HSE06+D3 gives ordered Mo₀.₇₅W₀.₂₅SSe [Pm, #6] an average distance from W to its 6 nearest neighbors of 2.448 Å and an average distance from Mo to its 6 nearest neighbors of 2.445 Å. PBEsol predicts that ordered SrMo₀.₅W₀.₅O₃ [C2/m, #12] has an average distance from W to its 6 nearest neighbors of 1.966 Å.